Computed values

[DFT-LDA] trigonal V2HfSSe5 (P3m1): mean density of states in a window of roughly ±0.2 eV centred on E_F = 0.482 states/eV per atom, spin polarization P close to the Fermi level = 32.94 %, maximum site-projected spin moment = 0.934 Bohr magnetons
[optPBE-vdW] monoclinic In2BNP2 (Cm): mean density of states in a window of roughly ±0.2 eV centred on E_F = 0.049 states/eV per atom